We ran DFT-LDA on a two-dimensional crystal of SnPtS4 (tin platinum sulfide) (P2/m, No. 10) (1L) and found that its theoretical Eg is 1.1 eV.